Computed values

OsFeO4 (I41md, no. 109) by r2SCAN+U -> formation energy per atom -1.43 eV atom⁻¹
Eu2CaAsBr3 (P4/mmm, no. 123) by r2SCAN+rVV10 -> formation energy per atom -2.03 eV atom⁻¹
BiCo6Zr12 (Im-3, no. 204) by DFT-r2SCAN -> formation energy per atom -0.16 eV atom⁻¹
AlCoFe7Nb3 (P3m1, no. 156) by DFT-r2SCAN -> formation energy per atom -0.09 eV atom⁻¹
Tl2YNpO8 (Cmmm) by DFT-r2SCAN -> formation energy per atom -2.08 eV atom⁻¹
BiBa4SbO (Cmcm, no. 63) by r2SCAN+rVV10 -> formation energy per atom -1.77 eV atom⁻¹
Bi2ZnRb4 (R-3m, no. 166) by r2SCAN+rVV10 -> formation energy per atom -0.46 eV atom⁻¹
KTeOF3 (P42/n, no. 86) by DFT-r2SCAN -> formation energy per atom -2.30 eV atom⁻¹
C14H36Cd2Cl8N6 (P-1) by r2SCAN+rVV10 -> formation energy per atom -0.38 eV atom⁻¹
IrCoTi2 (P4/mmm, no. 123) by DFT-r2SCAN -> formation energy per atom -0.71 eV atom⁻¹
Nb3MgCa4N8 (R-3m, no. 166) by DFT-r2SCAN -> formation energy per atom -1.34 eV atom⁻¹
Mg2RhZn (Cmcm) by DFT-r2SCAN -> formation energy per atom -0.42 eV atom⁻¹